CrVAs₂ [P-3m1, No. 164] by DFT (PBE) => DOS within ~0.2 eV of E_F 0.658 states/eV per atom, mean magnitude of the group velocity on the Fermi surface 2.603 10⁵ m/s, near-E_F spin polarization 4.40 %, maximum atom-resolved spin moment 2.360 Bohr magnetons
TaSnTe₄ [P-6m2, No. 187], applied [11-20]–[0001] shear of +1.5% by rev-vdW-DF2 => DOS within ~0.2 eV of E_F 0.840 states/eV per atom, E(ε) − E(0) 0.043 meV/atom, shear stress τ 0.030 GPa
orthorhombic NiGe, uniaxial strain ∥ [010]: +2% by DFT-LDA => DOS within ~0.2 eV of E_F 0.270 states/eV per atom, E(ε) − E(0) 2.041 meV/atom, uniaxial stress (tension positive) 2.119 GPa
MoCoSi [F-43m, No. 216] by DFT (PBEsol) => DOS within ~0.2 eV of E_F 1.361 states/eV per atom, mean magnitude of the group velocity on the Fermi surface 1.880 10⁵ m/s, near-E_F spin polarization 29.90 %, maximum atom-resolved spin moment 0.296 Bohr magnetons
hcp Cu, under 9 GPa pressure by DFT-LDA => DOS within ~0.2 eV of E_F 0.301 states/eV per atom, mean magnitude of the group velocity on the Fermi surface 10.47 10⁵ m/s
TaMn₂Al [Fm-3m, No. 225] by DFT (PBE) => DOS within ~0.2 eV of E_F 0.780 states/eV per atom, mean magnitude of the group velocity on the Fermi surface 2.215 10⁵ m/s, near-E_F spin polarization -96.93 %, maximum atom-resolved spin moment 1.146 Bohr magnetons
SnZnTe₂ [R-3m, No. 166], under 4 GPa pressure by RPBE => DOS within ~0.2 eV of E_F 0.268 states/eV per atom, mean magnitude of the group velocity on the Fermi surface 7.060 10⁵ m/s
TiTaNi₄ [F-43m, No. 216] by DFT (PBE) => DOS within ~0.2 eV of E_F 1.368 states/eV per atom, near-E_F spin polarization 15.83 %, maximum atom-resolved spin moment 0.194 Bohr magnetons
ZrHf3Si4 [Pm] by DFT (PBE) => DOS within ~0.2 eV of E_F 0.243 states/eV per atom
AlCu [R-3m, No. 166], fixed PtCu cell by DFT (PBE) => DOS within ~0.2 eV of E_F 0.339 states/eV per atom
TaNb₂N₃ [Cm, No. 8], (001) plane strained biaxially by -2.4% by DFT (r2SCAN) => DOS within ~0.2 eV of E_F 0.059 states/eV per atom, E(ε) − E(0) 30.37 meV/atom, direction-averaged in-plane stress σ_ip (positive for tension) -19.20 GPa
NiSb [P6₃/mmc, No. 194], B4-type starting model by DFT (r2SCAN) => DOS within ~0.2 eV of E_F 0.684 states/eV per atom, structural energy difference relative to the P63/mmc form 333.4 meV/atom
GeSSe, two-dimensional structure, fixed TiSSe cell by DFT-LDA => DOS within ~0.2 eV of E_F 0.315 states/eV per atom
VTe₂, two-dimensional structure, in-plane strain: +1%, biaxial by DFT-LDA (remark: doubtful) => DOS within ~0.2 eV of E_F 0.851 states/eV per atom, maximum atom-resolved spin moment 0.201 Bohr magnetons
SnSi₃Ge₄ [R3m, No. 160], (10-10) plane strained biaxially by -2.4% by DFT-LDA => DOS within ~0.2 eV of E_F 0.079 states/eV per atom, E(ε) − E(0) 13.15 meV/atom, direction-averaged in-plane stress σ_ip (positive for tension) -3.952 GPa
TlCuMnN2 [P-4m2] by DFT-LDA => DOS within ~0.2 eV of E_F 0.631 states/eV per atom, near-E_F spin polarization 36.86 %, maximum atom-resolved spin moment 1.517 Bohr magnetons
TaSiC₂ [R3m, No. 160], uniaxial strain ∥ [1-100]: -2.4% by DFT (PBE) => DOS within ~0.2 eV of E_F 0.403 states/eV per atom, mean magnitude of the group velocity on the Fermi surface 3.531 10⁵ m/s, E(ε) − E(0) 7.951 meV/atom, uniaxial stress (tension positive) -8.068 GPa
Ti₇Nb₂ [P-6m2, No. 187], uniaxial strain ∥ [0001]: +1.6% by DFT (PBE) => DOS within ~0.2 eV of E_F 1.306 states/eV per atom, E(ε) − E(0) 2.063 meV/atom, uniaxial stress (tension positive) 3.090 GPa
Ti2PbC [P63/mmc], -0.75% biaxial strain in the (0001) plane by DFT (PBEsol) => DOS within ~0.2 eV of E_F 0.512 states/eV per atom, E(ε) − E(0) 2.190 meV/atom, direction-averaged in-plane stress σ_ip (positive for tension) -2.492 GPa
La₂RuAlO₆ [R-3, No. 148], uniaxial strain ∥ [0001]: -0.5% by DFT (PBE) => DOS within ~0.2 eV of E_F 0.470 states/eV per atom, near-E_F spin polarization -92.93 %, maximum atom-resolved spin moment 0.738 Bohr magnetons, E(ε) − E(0) 0.194 meV/atom, uniaxial stress (tension positive) -0.860 GPa
In₂GaSeS₃ [P3m1, No. 156] by rev-vdW-DF2 => DOS within ~0.2 eV of E_F 0.432 states/eV per atom
CdNiTe₂ [R-3m, No. 166] by DFT (PBEsol) => DOS within ~0.2 eV of E_F 0.544 states/eV per atom, mean magnitude of the group velocity on the Fermi surface 6.183 10⁵ m/s
CoAgCu₂Al₆ [P3m1, No. 156], applied [1-100]–[11-20] shear of +4.5% by DFT (PBEsol) => DOS within ~0.2 eV of E_F 0.209 states/eV per atom, E(ε) − E(0) 5.503 meV/atom, shear stress τ 2.670 GPa
HfNb2CrC4 [R3m] by DFT-LDA => DOS within ~0.2 eV of E_F 0.461 states/eV per atom, near-E_F spin polarization 21.21 %, maximum atom-resolved spin moment 1.592 Bohr magnetons